Simulation summary

Zr10Sn7 (P-31m) by r²SCAN+rVV10 -> crystallographic density D_x 7.58 g cm⁻³, E_compound − E_competing phases 6 meV atom⁻¹, cohesive energy 5.62 eV atom⁻¹, Fermi-level density of states 0.55 per eV per atom
InSn3Sb (P21/m) by r²SCAN+rVV10 -> crystallographic density D_x 7.04 g cm⁻³, E_compound − E_competing phases 180 meV atom⁻¹, cohesive energy 3.07 eV atom⁻¹, Fermi-level density of states 0.44 per eV per atom
SmPdSb2 (P4/nmm) by r²SCAN -> crystallographic density D_x 8.57 g cm⁻³, E_compound − E_competing phases 37 meV atom⁻¹, Fermi-level density of states 0.59 per eV per atom
Ho8Cr7TeO32 (I222) by r²SCAN+U -> crystallographic density D_x 6.10 g cm⁻³, E_compound − E_competing phases 47 meV atom⁻¹
Ru15B24P (P3m1) by r²SCAN -> crystallographic density D_x 7.98 g cm⁻³, E_compound − E_competing phases 132 meV atom⁻¹, cohesive energy 6.39 eV atom⁻¹, Fermi-level density of states 0.26 per eV per atom
Mg3ZnO4 (Pm-3m) by r²SCAN -> crystallographic density D_x 4.46 g cm⁻³, E_compound − E_competing phases 22 meV atom⁻¹, cohesive energy 4.86 eV atom⁻¹
La31Ti (Pm-3m), no spin by r²SCAN -> crystallographic density D_x 6.27 g cm⁻³, cohesive energy 3.91 eV atom⁻¹, Fermi-level density of states 1.795 per eV per atom
Zr5O2N4 (C2/m) by r²SCAN -> crystallographic density D_x 6.46 g cm⁻³, E_compound − E_competing phases 218 meV atom⁻¹, cohesive energy 7.07 eV atom⁻¹, Fermi-level density of states 0.32 per eV per atom
YSc(BO3)2 (R-3) by r²SCAN -> crystallographic density D_x 3.83 g cm⁻³, E_compound − E_competing phases 7 meV atom⁻¹, cohesive energy 7.05 eV atom⁻¹
YAgO2 (R-3m) by r²SCAN -> crystallographic density D_x 5.76 g cm⁻³, cohesive energy 5.65 eV atom⁻¹
NaScTiO4 (Pnma) by r²SCAN+rVV10 -> crystallographic density D_x 3.87 g cm⁻³, E_compound − E_competing phases 22 meV atom⁻¹, cohesive energy 6.37 eV atom⁻¹
FeTh5Se4 (C2/m), ISPIN = 1 by r²SCAN -> crystallographic density D_x 9.66 g cm⁻³, cohesive energy 5.84 eV atom⁻¹, Fermi-level density of states 0.748 per eV per atom